Computed values

[HSE06] tetragonal YPd3P (I4mm): elastic constant C33 = 205.8 GPa, elastic constant C44 = 47.50 GPa, Poisson's ratio (Hill average) = 0.368, longitudinal speed of sound in a polycrystal = 4.729 km/s, transverse speed of sound in a polycrystal = 2.160 km/s, elastic Debye temperature = 280.6 K